Calculated properties

Formula	Symmetry	System	Method	Result
(11$\bar{2}$1)-oriented CaSi$_4$O$_9$ surface	P321	-	DFT-r2SCAN	surface energy per unit area 1.0 J/m^2
Cu3Ge2Nb2O12	Pn-3	(100) surface	r2SCAN+U	ionisation energy 8.3 eV